First-principles data

Task: estimate the PET-OMat-S (machine-learned potential) result for ordered Si0.5Ge0.5 in Pmma.
Answer: elastic Debye temperature 434.9 K